Calculated properties

crystal  case  theory  remark  electric quadrupole coupling constant C_Q of the O-17 nucleus [MHz]  asymmetry η<sub>Q</sub> of the quadrupole coupling tensor
InGaZnO<sub>4</sub> in a low-density amorphous state at 5.24 g/cm³  O atom (of a hydroxyl; neighbours Zn at 2.03 Å (which has 4 O), Zn at 2.05 Å (4 O), In at 2.15 Å (5 O); H at 0.969 Å; 0.97 Å from the defect) at an O vacancy holding two H (charge +2; as one H on metal and a hydroxyl; the missing O was bonded to 2 Ga and 1 Zn; nearest metals Ga at 1.8 Å, Zn at 2.0 Å, Ga at 2.7 Å, Zn at 3.1 Å and Zn at 3.6 Å)  LAK on r2SCAN geometries  such values missed their lab check; a learned potential made the glass  -6.64  0.44